Computed values

Ca₂Cu₃Zn (space group Fmmm), neutral Zn on the Cu site (site 1 of 2), 36-atom host supercell, chemical potentials taken from the elemental phases / BEEF-vdW (remark: doubtful: it includes the strain energy of another functional's geometry) / ΔE_f -0.12 eV
Sc4Pt2CuZn (space group C2/m) / r2SCAN+SOC / cell volume per atom 17.6 Å3/atom
Pd5Ag4Zn (space group P4/mmm), (110) surface, 8.0 Å film / rev-vdW-DF2 (remark: doubtful: it includes the strain energy of another functional's geometry) / surface energy 1.46 J/m²
La₅ScZn₄, slab cut parallel to the (110) plane, approx. thickness 8 Å, Hg instead of the outermost Zn / GGA-PBEsol / average DOS within approximately ±0.2 eV of the Fermi level 1.159 states/eV per atom